{"compound": "TlMo6S8", "space_group": "R-3", "method": "DFT (r2SCAN)", "majority-minus-minority spin polarisation of the current [%]": 0.0, "minimum directional plasma frequency [eV]": 1.37, "ωp (maximum over directions) [eV]": 1.42, "ρ × λ [10⁻¹⁶ Ω m²]": 40.1, "resistivity–mean free path product along the most favorable axis [10⁻¹⁶ Ω m²]": 39.0, "ρ0λ along the worst transport axis [10⁻¹⁶ Ω m²]": 42.6}
{"compound": "Sc2B3", "space_group": "R-3m", "method": "DFT (r2SCAN)", "majority-minus-minority spin polarisation of the current [%]": 0.0, "minimum directional plasma frequency [eV]": 3.34, "ωp (maximum over directions) [eV]": 4.68, "ρ × λ [10⁻¹⁶ Ω m²]": 12.3, "resistivity–mean free path product along the most favorable axis [10⁻¹⁶ Ω m²]": 10.0, "ρ0λ along the worst transport axis [10⁻¹⁶ Ω m²]": 22.2}
{"compound": "MoTe", "space_group": "No. 176", "method": "r2SCAN+rVV10", "majority-minus-minority spin polarisation of the current [%]": 0.0, "rms Fermi velocity [10⁵ m/s]": 1.29, "minimum directional plasma frequency [eV]": 0.79, "ρ × λ [10⁻¹⁶ Ω m²]": 102.9, "resistivity–mean free path product along the most favorable axis [10⁻¹⁶ Ω m²]": 96.4, "ρ0λ along the worst transport axis [10⁻¹⁶ Ω m²]": 106.5}
{"compound": "La4Pt2Au", "space_group": "No. 15", "method": "DFT (r2SCAN)", "majority-minus-minority spin polarisation of the current [%]": 0.0, "minimum directional plasma frequency [eV]": 2.02, "ωp (maximum over directions) [eV]": 2.45, "ρ × λ [10⁻¹⁶ Ω m²]": 24.7, "resistivity–mean free path product along the most favorable axis [10⁻¹⁶ Ω m²]": 20.7, "ρ0λ along the worst transport axis [10⁻¹⁶ Ω m²]": 28.4}